{"formula": "barium- and tantalum-doped TiO2 anatase (1 Ba and 2 Ta in place of titanium in 16 formula units)", "case": "most stable configuration found, fully relaxed cell, P1 symmetry, ideal anatase axes with a ≤ b", "xc": "DFT (LDA)", "remark": "not checked against measurements; includes local shifts around the defects", "average polar displacement of Ti along a [Å]": 0.016, "average polar shift of Ti in the b direction [Å]": 0.015, "site-averaged Ti polar displacement δc [Å]": 0.005}
{"formula": "gas-phase reaction Ir(acac)(chd) → Ir(chd) + acac", "case": "acac: acetylacetonato, chd: 1,3-cyclohexadiene", "xc": "PBE0-D3(BJ)", "R(Ir-O_LG) in the reactant, LG = leaving group [Å]": 2.030, "summed Wiberg-Mayer bond order to the departing ligand": 0.78, "total Bader charge of the departing ligand in the reactant complex [e]": -0.63, "electronic dissociation energy to unrelaxed fragments [kJ/mol]": 593}